DFT results

1. baddeleyite (zirconium dioxide), scandium replacing zirconium paired with yttrium replacing zirconium (Sc(Zr)–Y(Zr)), charge -1, spin 1/2, about C1 symmetry, nucleus: Zr with 7 O at 2.06 to 2.29 Å, 4.88 Å from the atom with the most spin: r²SCAN on HSE06 geometries (remark: this charge is never the stable one; the isotropic part is numerically unsure by about 3 MHz; the isotropic part lacks core polarization; in a test radical the isotropic part was over 25% off the all-electron value) isotropic hyperfine parameter a for zirconium-91 -1.09 MHz
2. ordered Hf0.5Zr0.5O2 (Pc), nitrogen replacing oxygen paired with scandium replacing hafnium (N(O)–Sc(Hf)), polar orthorhombic phase, Hf and Zr in alternate (001) planes, charge +3, spin 1/2, on the O site with 2 Hf and 1 Zr at a mean 2.11 Å, about C1 symmetry, nucleus: Zr with 7 O at 2.09 to 2.31 Å, 3.06 Å from the atom with the most spin: PBEsol on HSE06 geometries (remark: the isotropic part is numerically unsure by about 3 MHz; the isotropic part lacks core polarization) isotropic hyperfine parameter a for zirconium-91 -22.6 MHz